Simulation summary

crystal, symmetry, case, method, average nearest-neighbor distance ⟨dNN⟩ [angstrom], separation of the film's two opposite outermost atomic planes [angstrom], minimum interatomic distance [angstrom]
IrTiO4 (010), Cmmm, 9.7 Å film, DFT-PBEsol, 1.925, 8.927, 1.813
PdPtGeSi (100), Pmn21, 3.6 Å film, DFT-PBE, 2.442, 2.933, 2.398
NiRu5 (100), Pmn21, 8.1 Å film, DFT-PBE, 2.542, 6.629, 2.482
Al2NiPt (100), Pmn21, 8.3 Å film, DFT-PBE, 2.493, 6.200, 2.458
MoW2Nb3 (11-20), P3m1, 9.1 Å film, DFT-PBE, 2.709, 6.876, 2.659
D022 Al3Ti (100), -, 3.8 Å film, DFT-PBEsol, 2.688, 2.070, 2.672
NbNaO3 (11-20), R3c, 10.8 Å film, DFT (LDA), 1.954, 10.09, 1.779
hcp Pd (0001), P63/mmc, 11.4 Å film, DFT-PBEsol, 2.719, 9.087, 2.719